Within r²SCAN, LiCa9PbCuNi4Si8O32 [P1] is found to have a ΔE_f of -2.73 eV atom⁻¹.

SrCaYTaO6 [No. 2] was studied in HSE, where its calculated minimum direct band gap equals 5.62 eV and its calculated band gap with SOC equals 5.53 eV.

LuScAl19B42 [Pm] was studied in r²SCAN, where its V/N equals 8.7 Å³/atom.

Within HSE, rock-salt SrPo is found to have a ΔE_f of -1.72 eV atom⁻¹.

ordered Sr0.5Ca0.5UO4 [No. 12] was studied in r²SCAN, where its modulus of rigidity equals 61 GPa and its Young's modulus equals 160 GPa.

Within HSE, La2Si2O7 [No. 14] is found to have a calculated VBM–CBM gap of 6.47 eV.

The point defect In_Ti in Bi2TiO5 [No. 36] was studied in r2SCAN, against HSE06's band edges, where its distance of the deepest charge transition level from the closer band edge equals 0.52 eV and its E_A − E_V for In equals 0.52 eV.

Within r²SCAN, CaNb3C4 [No. 166] is found to have a surface energy γ of the lowest-energy face in its most stable termination of 1.04 J m⁻².